| crystal | symmetry | case | method | remark | result |
|---|---|---|---|---|---|
| amorphous Al2O3 with a surface OH density of 7.2 nm⁻² | - | N atom (in a molecule with no bond to the surface; bonded to 2 C and Si; accepting an H bond from O) of intact adsorbed SiMe3(NEt2), adsorbed at a surface density of 0.90 × 10¹⁴ per cm² | r²SCAN ΔSCF on r²SCAN+rVV10 geometries | not checked against measurements; one small patch, and a learned potential made the glass; the surface is metastable, as it has a lower form | core-level N 1s binding-energy shift (relative to N bonded to 2 C and Si in gaseous SiMe3(NEt2)) 0.20 eV; initial-state part of the N 1s shift (relative to N bonded to 2 C and Si in gaseous SiMe3(NEt2)) 1.06 eV; final-state (screening) part of the N 1s shift (relative to N bonded to 2 C and Si in gaseous SiMe3(NEt2)) -0.86 eV |
| 4H-SiC | P63mc | N on C's site next to N on C's site, 4H polytype, charge 0, on the C site with 4 Si at 1.89 Å and the C site with 4 Si at 1.88 to 1.90 Å, atom: N with 4 Si at 1.82 to 2.02 Å, part of the defect | r²SCAN ΔSCF | such values missed their lab check | core-level N 1s binding-energy shift (relative to N on C's site at charge +1) -1.01 eV; initial-state part of the N 1s shift (relative to N on C's site at charge +1) -0.84 eV; final-state (screening) part of the N 1s shift (relative to N on C's site at charge +1) -0.17 eV |
| clean NiSi(010) slab (Miller indices referred to the Pnma cell with b shortest) | - | N atom (bonded to 2 C and Zr; one of 2 alike) of intact adsorbed Zr(NMe2)4, adsorbed at a surface density of 0.44 × 10¹⁴ per cm² | PBEsol ΔSCF on r²SCAN+rVV10 geometries | not checked against measurements; the thin slab distorts; the surface is metastable, as it has a lower form; partly dissociated, with a bond stretched by over 18% | core-level N 1s binding-energy shift (relative to N bonded to 2 C and Zr in gaseous Zr(NMe2)4, after adding the adsorbate-free surface's work function) -0.12 eV |
| low-cristobalite SiO2 (101) facet terminated by single silanols at 4.9/nm² | - | N atom (in C4H11GaN2; bonded to 2 C and Ga; accepting an H bond from O; one of 2 alike) of the adsorbed product of the step O-Ga(NMe2)2* + H → O-Ga(NMe2)(NMeCH2)* + H2 (earlier: Ga(NMe2)3 monomer binds at O-H and loses NMe2 as HNMe2), adsorbed at a surface density of 0.61 × 10¹⁴ per cm² | r²SCAN ΔSCF on r²SCAN+rVV10 geometries | not checked against measurements; the product may have lower forms | core-level N 1s binding-energy shift (relative to N bonded to 2 C and Ga in gaseous Ga(NMe2)3) 0.73 eV; initial-state part of the N 1s shift (relative to N bonded to 2 C and Ga in gaseous Ga(NMe2)3) 1.24 eV; final-state (screening) part of the N 1s shift (relative to N bonded to 2 C and Ga in gaseous Ga(NMe2)3) -0.51 eV |
| hydroxylated monoclinic HfO2(-111) surface (2.3 terminal OH/nm², 2.3 bridging OH/nm²) | - | N atom (in C8H20HfN2; bonded to 2 C and Hf, and to Hf of the surface) of the adsorbed product of the step O-H* + O-Hf(NEt2)3* → (O)2Hf(NEt2)2* + HNEt2 (earlier: Hf(NEt2)4 binds at O-H and loses NEt2 as HNEt2), adsorbed at a surface density of 0.76 × 10¹⁴ per cm² | r²SCAN ΔSCF on r²SCAN+rVV10 geometries | not checked against measurements; the product may have lower forms | core-level N 1s binding-energy shift (relative to N bonded to 2 C and Hf in gaseous Hf(NEt2)4) 0.13 eV |
| adsorbate-free Mo (110) facet | - | N atom (bonded to 2 C and W) of intact adsorbed W(NtBu)2(NMe2)2, adsorbed at a surface density of 0.65 × 10¹⁴ per cm² | RPBE ΔSCF on r²SCAN+rVV10 geometries | not checked against measurements; partly dissociated, with a bond stretched by over 18%; at best metastable, as a reacted form is lower | core-level N 1s binding-energy shift (relative to N bonded to 2 C and W in gaseous W(NtBu)2(NMe2)2, after adding the adsorbate-free surface's work function) -0.69 eV |
| Si3N4 on Si(001) | - | N atom (bonded to 1 H at 1.02 Å and 2 Si at 1.70 to 1.73 Å; 0.5 Å from the defect's centre; 0.1 Å into the amorphous Si3N4 from the interface) at an N dangling bond (backed by two Si) with added H (charge +2; 0.1 Å into the amorphous Si3N4 from the interface) in a stack | r²SCAN ΔSCF on HSE06 geometries | atoms' shifts narrowly missed their lab check; one small model of the interface; includes a wider rearrangement of the stack | core-level N 1s binding-energy shift (relative to the mean line inside the amorphous Si3N4 without the defect) 1.00 eV |
| Si(100)(2×1) with 0.5 ML NH2 and 0.5 ML H paired on each dimer, with NH2 confined to one side of the row | - | N atom (in N2, which has no bond to the surface; bonded to N; one of 2 alike) of reacted N2O (split into N2 (with no bond to the surface) and O (on Si)), adsorbed at a surface density of 0.85 × 10¹⁴ per cm² | HSE06 ΔSCF on r²SCAN+rVV10 geometries | not checked against measurements; other products may be lower; less sure, as electrons probably drifted into a level that the hole pulls down; a charge-transfer final state, so the main line may lie higher | core-level N 1s binding-energy shift (relative to N bonded to N in gaseous N2O) -2.68 eV |